Sc2ZrN3 (Immm, No. 71), pair: Sc Zr
functional: PET-MAD, in a cluster expansion on structures that the potential relaxed and DFT didn't
fraction of antisite defects at 1000 K (ML potential cluster expansion): 66.7 %
E_ord (MLIP-CE): 3 meV per atom